{"formula": "ordered In₀.₈₇₅Ga₀.₁₂₅Se", "sg": "P3m1", "case": "neutral vacant selenium site (Va_Se) (site 8 of 8), supercell size: 48 atoms, reference: pure elements", "xc": "r2SCAN+rVV10", "remark": "doubtful: it includes the strain energy of another functional's geometry", "formation energy E_f [eV]": 2.58}
{"formula": "Ca2FeIr4Ge3", "sg": "P-4m2", "case": "neutral Ge interstitial, 30-atom cell, from the pure elements", "xc": "optPBE-vdW", "remark": "not the ground state; doubtful: it includes the strain energy of another functional's geometry", "formation energy E_f [eV]": 2.12}
{"formula": "Pd₃Ag", "sg": "Cmmm", "case": "neutral nitrogen interstitial defect (Nᵢ), 32-site supercell, μ_Ag at the Ag-rich limit", "xc": "HSE06", "remark": "doubtful: it includes the strain energy of another functional's geometry", "formation energy E_f [eV]": 1.19}
{"formula": "Sc3Ru2In3", "sg": "P31m", "case": "neutral Ru-on-Sc antisite, 24-atom cell, from the pure elements", "xc": "r2SCAN+D3(BJ)+SOC", "remark": "doubtful: it includes the strain energy of another functional's geometry", "formation energy E_f [eV]": 2.14}
{"formula": "ordered CsBr₀.₆I₀.₄", "sg": "C2/m", "case": "neutral interstitial iodine (Iᵢ), supercell size: 30 atoms, reference: pure elements", "xc": "SevenNet-0 (machine-learned potential)", "remark": "doubtful: it relaxed to a cell whose proportions differ from the given one's by over 8%", "formation energy E_f [eV]": -0.11}
{"formula": "ordered GaAs₀.₆₂₅Sb₀.₃₇₅", "sg": "Pmm2", "case": "neutral vacant arsenic site (Va_As) (site 3 of 4), supercell size: 32 atoms, reference: pure elements", "xc": "PBEsol", "formation energy E_f [eV]": 3.05}
{"formula": "CaAl₂Se₄", "sg": "Cccm", "case": "neutral aluminum antisite on the selenium site (Al_Se) (site 2 of 2), supercell size: 28 atoms, reference: pure elements", "xc": "HSE06", "remark": "doubtful: it includes the strain energy of another functional's geometry", "formation energy E_f [eV]": 4.86}
{"formula": "Hf₂GaC", "sg": "R3̄m", "case": "neutral vacant carbon site (Va_C), supercell size: 28 atoms, reference: pure elements", "xc": "PBEsol", "formation energy E_f [eV]": 3.20}
{"formula": "CaLaCo₄", "sg": "F4̄3m", "case": "neutral lanthanum antisite on the calcium site (La_Ca), supercell size: 24 atoms, reference: pure elements", "xc": "r2SCAN+rVV10", "formation energy E_f [eV]": -0.55}
{"formula": "TaPd₂Cu", "sg": "I4/mmm", "case": "neutral vacant palladium site (Va_Pd), supercell size: 32 atoms, reference: pure elements", "xc": "PET-OMat-S (machine-learned potential)", "formation energy E_f [eV]": 2.44}
{"formula": "SnGe3", "sg": "I-42d", "case": "neutral Sn vacancy, 32-atom cell, Ge-rich", "xc": "PBEsol", "formation energy E_f [eV]": 2.53}
{"formula": "Ti₄Co₇Si₆", "sg": "Im3̄m", "case": "neutral cobalt antisite on the titanium site (Co_Ti), supercell size: 34 atoms, reference: pure elements", "xc": "r2SCAN", "formation energy E_f [eV]": 1.94}